Computed values

We ran DFT-PBEsol on a (001)-oriented surface of Co$_{2}$Pd$_{3}$Ni$_{4}$ (space group C2/m) (16.5 Å thick) and found that its work function Φ is 5.0 eV. We ran OFR2 on a (100)-oriented surface of CoSn$_{4}$ (space group P4/nbm) (12.4 Å thick) and found that its work function Φ is 4.1 eV. We ran DFT (r2SCAN) on a (100)-oriented surface of Hf$_{3}$Al$_{2}$ (space group P4$_{2}$/mnm) (15.0 Å thick) and found that its work function Φ is 3.8 eV. When the (100) surface of Ti2PdZn (space group I4/mmm) (3.8 Å film) is calculated with DFT-PBEsol, the work function Φ is 3.9 eV. We ran vdW-DF2 on the (010) surface of AgCuNiSn (space group P21/m) (6.5 Å film) and found that its work function Φ is 4.8 eV. We ran r2SCAN+SOC on the (101) surface of Nb4W5Mo (space group P4/mmm) (12.5 Å film) and found that its work function Φ is 3.6 eV. We ran r2SCAN+rVV10 on an isolated sheet of Na$_{2}$TcI$_{6}$ (space group R-3) (1-layer-thick film) and found that its work function Φ is 6.0 eV. When a (100)-oriented surface of PtAu$_{3}$ (space group I4/mmm) (6.2 Å thick) is calculated with hybrid DFT (HSE06), the work function Φ is 5.2 eV. We ran DFT-PBEsol on the (001) surface of MnB (space group Cmcm) (13.2 Å film) and found that its work function Φ is 4.7 eV. We ran HSE12s on the (10-10) surface of Mg6Ir2Ag (space group P-3m1) (7.9 Å film) and found that its work function Φ is 3.8 eV. When a (110)-oriented slab of RuPdGa$_{2}$ (around 9 Å in thickness) is calculated with DFT (r2SCAN), the work function Φ is 4.8 eV. We ran optB88-vdW on an isolated sheet of HfZrS$_{2}$Te$_{2}$ (space group P2/m) (3L) (remark: doubtful) and found that its work function Φ is 5.2 eV. When a (100)-oriented surface of Au$_{2}$Ag (space group Pnma) (8.7 Å thick) is calculated with vdW-DF-C09 (remark: doubtful: the k-mesh, or the interpolation on it, may be too coarse), the work function Φ is 4.7 eV. When a (10-10)-oriented surface of ZrNiAl-type LaPdSn (6.6 Å thick) is calculated with rev-vdW-DF2, the work function Φ is 2.9 eV. When the (001) surface of BaSr2Pd (space group Cmcm) (10.4 Å film) is calculated with hybrid DFT (HSE06), the work function Φ is 2.5 eV. We ran HSE12s on a (100)-oriented surface of Co$_{4}$PtNi$_{8}$ (space group C2/m) (11.7 Å thick) (remark: doubtful: the cells may be in different spin or electronic states, so their differences needn't come from the stated change) and found that its work function Φ is 4.0 eV. We ran DFT (r2SCAN) on a (100)-oriented surface of Ru$_{3}$Ir (space group Imm2) (6.8 Å thick) and found that its work function Φ is 4.5 eV. When a (010)-oriented slab of Hf$_{2}$ZrIn$_{3}$ (~13 Å slab cut parallel to {110} of the tetragonal parent structure, with Sn occupying the outermost In sites) is calculated with HSEsol+SOC, the work function Φ is 3.8 eV. When a bromine substitutional on tellurium in a sheet of TaWS$_{3}$Te (1 in every 6 substituted) is calculated with DFT (r2SCAN) (remark: doubtful), the work function Φ is 5.8 eV. We ran hybrid DFT (HSE06) on a (11-20)-oriented surface of SrAu$_{6}$Ge (space group R-3m) (6.9 Å thick) (remark: doubtful) and found that its work function Φ is 4.6 eV. When a (111)-oriented slab of Nb (thickness ~11 Å, W replacing the outermost Nb atoms) is calculated with TASK, the work function Φ is 4.8 eV. When a (001)-oriented slab of Zn$_{3}$In (thickness ~8 Å, Pb replacing the outermost In atoms) is calculated with DFT (r2SCAN), the work function Φ is 4.2 eV. When a (001)-oriented surface of Au$_{6}$CuIn$_{2}$ (space group P4$_{2}$/mnm) (8.0 Å thick) is calculated with DFT-PBEsol, the work function Φ is 4.7 eV. We ran TM on an arsenic substitutional on sulfur (site 2 of 3) in a sheet of HfPt$_{2}$S$_{3}$Se$_{3}$ (1 in every 9 substituted) (remark: doubtful) and found that its work function Φ is 5.7 eV.